Compound & Symmetry & Case & Theory & Calculated minimum direct energy gap [eV] \\
\hline
Ga$_6$PAs$_5$ & C2, #5 & +2% uniaxial strain along [100] & MVS & 2.140 \\
LiNaBi$_2$Ti$_4$O$_{12}$ & Amm2, #38 & - & LAK & 3.245 \\